DFT results

Calculations on the Sr–Sr complex (Sr_{Hf}–Sr_{Hf}) in HfZrO4 (Pc) (polar orthorhombic phase, Hf and Zr in alternate (001) planes, charge -2, atom: Sr with 8 O at 2.23 to 2.73 Å, part of the defect) with PBEsol ΔSCF on r2SCAN geometries (remark: such values missed their lab check, which had only other elements) yield a Sr 3d core-level shift with respect to Sr_Hf in the -2 charge state of 0.06 eV.

With HSE06 ΔSCF on r2SCAN geometries, we obtain for the vacancy–Sr complex (V_{O}–Sr_{La}) in hexagonal La2O3 (P-3m1) (charge +1, on the O site with 4 La at 2.37 to 2.45 Å, atom: Sr with 6 O at 2.44 to 2.68 Å, part of the defect) (remark: such values missed their lab check, which had only other elements) a Sr 3d core-level shift with respect to Sr_La in the -1 charge state of 0.23 eV.

Calculations on the vacancy–Sr complex (V_{O}–Sr_{Zr}) in monoclinic ZrO2 (P21/c) (charge -2, on the O site with 3 Zr at 2.05 to 2.16 Å, atom: Sr with 6 O at 2.30 to 2.56 Å, part of the defect) with HSE06 ΔSCF on r2SCAN geometries (remark: such values missed their lab check, which had only other elements) yield a Sr 3d core-level shift with respect to Sr_Zr in the -2 charge state of 0.12 eV.

With HSE06 ΔSCF on r2SCAN geometries, we obtain for F on O's site next to Mg on Ti's site in tetragonal SrTiO3 (I4/mcm) (charge -1, on the O site with 2 Ti at 1.96 Å and 4 Sr at 2.76 Å, atom: Sr with 1 F at 2.60 Å and 11 O at 2.66 to 2.87 Å, 2.6 Å from the defect) (remark: such values missed their lab check, which had only other elements) a Sr 3d XPS chemical shift relative to the defect-free host of 0.19 eV.